{"formula": "AgCsTe2", "sg": "I4/mmm", "xc": "r2SCAN+rVV10", "D_calc [g/cm³]": 5.85, "energy above the lowest-energy combination of other phases [meV per atom]": 28, "cohesive energy per atom [eV/atom]": 2.84, "density of states at the Fermi level [per eV per atom]": 0.45}
{"formula": "Fe3(HPO4)2(OH)5·2H2O", "sg": "Cm", "xc": "r2SCAN+U+rVV10", "V/N [Å^3/atom]": 8.6}
{"formula": "O8Ti5", "sg": "C2/m", "xc": "r2SCAN", "D_calc [g/cm³]": 4.45, "cohesive energy per atom [eV/atom]": 6.73, "density of states at the Fermi level [per eV per atom]": 0.324}
{"formula": "CaTiSiO5", "sg": "Cmme", "xc": "r2SCAN", "formation energy [eV/atom]": -3.23, "expt.": "CaTiSiO5 (sphene): formation enthalpy -621.95 kcal/mol (298 K)"}
{"formula": "Cl2Cr", "sg": "I4/mcm", "xc": "r2SCAN+U+rVV10", "D_calc [g/cm³]": 2.89, "expt.": "Cl2Cr (Pnnm): density 2.9 g/cm³ (298 K)"}
{"formula": "Cs2Se", "sg": "I4/mmm", "xc": "rev-vdW-DF2", "magnetic moment [Bohr magnetons per atom]": 0.00}
{"formula": "CoGeLi", "sg": "P4/nmm", "xc": "PBE", "V/N [Å^3/atom]": 14.9}
{"formula": "Na3PS2Se2", "sg": "P2_12_12", "xc": "r2SCAN", "calculated energy gap [eV]": 1.98}
{"formula": "CaCrP", "sg": "P4/nmm", "xc": "HSE06", "HSE06 band gap [eV]": 0.10}
{"formula": "Ca2HfO4", "sg": "Pbam", "xc": "r2SCAN+U", "formation energy [eV/atom]": -3.61}
{"formula": "Cu2NpSi2", "sg": "I4/mmm", "xc": "r2SCAN", "remark": "the magnetic order is undecided", "maximum local magnetic moment [μ_B]": 3.60, "saturation magnetization [T]": 0.57, "modulus of the electron spin polarization P(E_F) [%]": 38, "energy advantage of parallel spin alignment over the best alternative arrangement [meV per magnetic atom]": 2, "expt.": "ordered moment 2 μB (ThCr2Si2 type, for Np)"}
{"formula": "Li(NH3)I", "sg": "Cmc21", "xc": "optB86b-vdW", "work function difference ΔΦ between the two faces of a free-standing layer [eV]": 0.00}
{"formula": "AlCaNdO4", "sg": "P4/nmm", "xc": "r2SCAN+rVV10", "V/N [Å^3/atom]": 11.7}
{"formula": "InMg2NaTe4", "sg": "Pc", "xc": "r2SCAN+rVV10", "formation energy [eV/atom]": -0.85}
{"formula": "Rb2CO3", "sg": "P63/mcm", "xc": "PBE", "magnetic moment [Bohr magnetons per atom]": 0.00}
{"formula": "F6FeGe", "sg": "P-1", "xc": "r2SCAN+U", "maximum local magnetic moment [μ_B]": 3.51, "saturation magnetization [T]": 0.00, "energy advantage of parallel spin alignment over the best alternative arrangement [meV per magnetic atom]": -1}
{"formula": "LuNaO2", "sg": "C2/c", "xc": "G0W0 with spin-orbit coupling", "calculated energy gap [eV]": 6.27}
{"formula": "BaO6Ra2W", "sg": "Fm-3m", "xc": "HSE06", "magnetic moment [Bohr magnetons per atom]": 0.00}
{"formula": "BBeNTi", "sg": "P-3m1", "xc": "r2SCAN", "D_calc [g/cm³]": 4.26, "energy above the lowest-energy combination of other phases [meV per atom]": 87, "cohesive energy per atom [eV/atom]": 6.07, "density of states at the Fermi level [per eV per atom]": 0.20}
{"formula": "CeIrSi", "sg": "P213", "xc": "r2SCAN", "remark": "the magnetic order is undecided", "modulus of the electron spin polarization P(E_F) [%]": 62}
{"formula": "NaAuSe", "sg": "I4/m", "xc": "r2SCAN", "formation energy [eV/atom]": -0.69}
{"formula": "AlCu3", "sg": "I4/mmm", "xc": "r2SCAN", "formation energy [eV/atom]": -0.20, "expt.": "AlCu3 (phase not stated): formation enthalpy -16.8 kcal/mol, or -0.182 eV/atom (298 K)"}
{"formula": "Ba5F7HTe2", "sg": "P1", "xc": "GW (G₀W₀@HSE06)", "calculated energy gap [eV]": 3.28}
{"formula": "Ba2AsCl", "sg": "Pnma", "xc": "r2SCAN", "V/N [Å^3/atom]": 36.5}